DFT results

r2SCAN run on indium selenide (In8Se) (I4/mmm), (211) slab finished: electron work function = 4.28 eV
r2SCAN run on palladium indium antimonide (Pd4InSb) (Pnma), (114) slab finished: electron work function = 4.62 eV
r2SCAN run on hafnium silicide (Hf3Si) (P4_2/n), (120) slab finished: electron work function = 3.75 eV
r2SCAN run on D023 hafnium trialuminide, (116) slab finished: electron work function = 4.23 eV
r2SCAN run on Ba-Pt-Au compound BaPt3Au2 (P6/mmm), (10-10) slab finished: electron work function = 2.77 eV
r2SCAN run on scandium cadmium germanide (Sc2CdGe2) (P4/mbm), (201) slab finished: electron work function = 4.04 eV
r2SCAN run on scandium titanium nitride (ScTiN2) (R-3m), (10-14) slab finished: electron work function = 2.44 eV
r2SCAN+rVV10 run on scandium carbide (Sc8C5) (C2/m), (20-1) slab finished: electron work function = 4.05 eV
r2SCAN run on Ti2Si (I4/mcm), (101) surface finished: electron work function = 3.57 eV
PBEsol run on Ta-W compound Ta6W (R-3), (14-50) slab finished: electron work function = 4.84 eV
r2SCAN run on Sm-Pt-Cu compound SmPt2Cu3 (P6/mmm), (21-31) slab finished: electron work function = 4.18 eV
r2SCAN run on triniobium aluminide (Cmcm), (221) slab finished: electron work function = 4.44 eV
r2SCAN run on Sc4GeS2 (R-3m), (01-15) slab finished: electron work function = 3.64 eV
r2SCAN run on Ce2SnO2 (I4/mmm), (103) surface finished: electron work function = 2.76 eV
r2SCAN run on Pd-Bi compound Pd5Bi2 (C2/m), (40-3) slab finished: electron work function = 4.30 eV
r2SCAN run on HfTa2C2 (Immm), (010) surface finished: electron work function = 3.88 eV
r2SCAN+rVV10 run on Hg2In2S (R-3m), (10-14) surface finished: electron work function = 4.04 eV
RPBE run on Pt-Au-Sn compound PtAu2Sn4 (C2/m), (100) slab finished: electron work function = 4.19 eV
PBEsol run on zirconium beryllium silicide (ZrBeSi) (P6_3/mmc), (10-12) slab finished: electron work function = 4.43 eV
r2SCAN+rVV10 run on β-Sn (I41/amd), (101) surface finished: electron work function = 4.26 eV [experiment: Sn (β (white), I41/amd): work function = 4.42 eV (photoelectric)]
r2SCAN+rVV10 run on La-Rh-Bi compound La5RhBi2 (Pnma), (001) slab finished: electron work function = 2.80 eV
PBEsol run on La-Ni-Zn compound La3Ni3Zn (Cmcm), (021) slab, treated as non-magnetic finished: electron work function = 2.65 eV
r2SCAN run on Al2Hf5N3 (R-3m), (01-12) surface finished: electron work function = 3.52 eV
r2SCAN run on Ta4W5 (I4/mmm), (110) surface finished: electron work function = 4.82 eV
r2SCAN run on Tb2NiRh2 (Cmce), (001) surface, no spin finished: electron work function = 3.09 eV
r2SCAN run on Fe-Co compound Fe2Co (I4/mmm), (101) slab finished: electron work function = 3.99 eV
r2SCAN run on iron germanide (Fe13Ge2) (C2/m), (010) slab finished: electron work function = 4.67 eV
r2SCAN run on β-LiAg (Pm-3m), (211) slab finished: electron work function = 3.22 eV
r2SCAN run on Y-Ag-Bi compound YAgBi2 (P4/nmm), (001) slab finished: electron work function = 4.41 eV
r2SCAN run on Cu-Au compound Cu2Au (P-3m1), (01-11) slab finished: electron work function = 5.02 eV
PBEsol run on copper antimonide (CuSb) (P6_3/mmc), (10-10) slab finished: electron work function = 4.43 eV
r2SCAN run on potassium niobium oxide (K4Nb3O10) (I4/mmm), (001) slab finished: electron work function = 4.38 eV